Computed values

orthorhombic Te2I in Pnma, No. 62
functional: r²SCAN+rVV10
hole effective mass along a: 0.37 mₑ
m*_h,b: 0.48 mₑ
effective hole mass along the crystallographic c axis: 1.3 mₑ

GeSF2 in Pnna
functional: r²SCAN+rVV10
m*_h,b: 1.3 mₑ
hole effective mass along a: 1.7 mₑ
effective hole mass along the crystallographic c axis: 7.3 mₑ

monoclinic C11H13NO2 in C2, No. 5
functional: r²SCAN+rVV10
effective mass of holes at 2° to the c-axis: 2.4 mₑ
hole effective mass at 2° from the a* axis: 2.8 mₑ
m*_h,b: 23 mₑ

orthorhombic Ba2AlAsSe5 in Pnma, No. 62
functional: r²SCAN+rVV10
m*_h,b: 5.0 mₑ
hole effective mass along a: 6.2 mₑ
effective hole mass along the crystallographic c axis: 15 mₑ

monoclinic UO2Cl2·H2O in P21/m, No. 11
functional: r²SCAN+rVV10
m_h at 2° to [100]: 4.2 mₑ
m*_h,b: 6.0 mₑ
hole effective mass at 2° from the normal to the ab plane: 43 mₑ

orthorhombic Rb3TlO2 in Pmmn, No. 59
functional: r²SCAN+rVV10
hole effective mass along a: 1.5 mₑ
m*_h,b: 26 mₑ
effective hole mass along the crystallographic c axis: 32 mₑ

Cu2Mg(PO4)2 in P1
functional: DFT-r2SCAN
hole effective mass at 7° from the a* axis: 2.0 mₑ
effective mass of holes at 6° to the b-axis: 7.6 mₑ

hexagonal K3NaRe2O9 in P63/mmc, No. 194
functional: DFT-r2SCAN
effective mass of holes in the a–b plane: 3.6 mₑ

ThNbN3 in Cmcm
functional: DFT-r2SCAN
effective hole mass along the crystallographic c axis: 0.44 mₑ
hole effective mass along a: 0.89 mₑ

triclinic C12H12BF2N3O in P-1, No. 2
functional: r²SCAN+rVV10
m_h at 9° to [100]: 2.4 mₑ
effective mass of holes at 16° to the c-axis: 13 mₑ

WO3 in P63cm
functional: DFT-r2SCAN
effective mass of holes in the a–b plane: 3.0 mₑ
effective hole mass along the crystallographic c axis: 1.2 mₑ

rhombohedral ordered Cd0.75Zn0.25Cl2 in R-3m, No. 166
functional: r²SCAN+rVV10
effective mass of holes in the a–b plane: 3.0 mₑ
effective hole mass along the crystallographic c axis: 1.5 mₑ